Computed values

1. Ba2NBr (#166): DFT-PBE V/N 30 Å3/atom
2. spinel Ti2LiO4 (#227), +1.5% biaxial strain in the (001) plane: DFT-PBEsol calculated density 3.737 g/cm3, ⟨dNN⟩ 1.991 angstrom, d_min(Li–first shell) 2.005 angstrom, maximum distance from Li to its first-shell neighbors 2.005 angstrom, lattice strain perpendicular to the (001) planes -1.519 %
3. GaInPAs (#25), +0.5% biaxial strain in the (100) plane: PET-MAD-S 1.6+D3(BJ) (machine-learned potential) (remark: without LO-TO splitting) maximum zone-center phonon frequency (no LO-TO splitting) 323 cm-1
4. Mn-Ni-Mg-Ga compound Mn2Ni4MgGa (#166): MACE-MPA-0 (machine-learned potential) bulk modulus K 138 GPa